Calculated properties

DFT-r2SCAN predicts that a (01-11)-oriented trigonal AlBe4Si2C4N surface (P3m1) (remark: may be polar) has a surface energy of 2.21 J/m². DFT-r2SCAN predicts that a (010)-oriented orthorhombic RbAsN2 surface (Cmce) has a surface energy of 0.21 J/m².